Computed values

We ran HSE06 hybrid DFT on interstitial Pt in 4H-SiC (P63mc) (4H polytype, charge -1, spin 1/2, about C1 symmetry, nucleus: Si with 2 C at 1.81 to 1.85 Å, 1 Pt at 2.13 Å and 2 Si at 2.54 to 2.57 Å, with the most spin) and found that its atomic spin population (Voronoi partitioning) is 0.333 electrons, its s-projected spin magnetization within the atom's PAW sphere is 0.038 electrons, its PAW-sphere p spin population of the atom is 0.125 electrons and its d-orbital spin population in the atom's PAW sphere is 0.015 electrons.
When a Cu–Lu defect pair (Cuᵢ–Lu_Hf) in monoclinic HfO₂ (P2₁/c) (charge -1, spin 1/2, about C1 symmetry, nucleus: Hf with 7 O at 2.08 to 2.30 Å and 1 Cu at 2.59 Å, 2.59 Å from the atom with the most spin) is calculated with DD-PBE0 on HSE06 geometries (remark: this charge is never the stable one), the atomic spin population (Voronoi partitioning) is 0.164 electrons.
When an In–Au defect pair (In_Si–Au_Si) in Si (charge +1, spin 1/2, about Cs symmetry, nucleus: In with 3 Si at 2.54 to 2.55 Å and 1 Au at 2.73 Å, part of the defect, 4.03 Å from the atom with the most spin) is calculated with PBEsol on HSE06 geometries, the atomic spin population (Voronoi partitioning) is 0.017 electrons.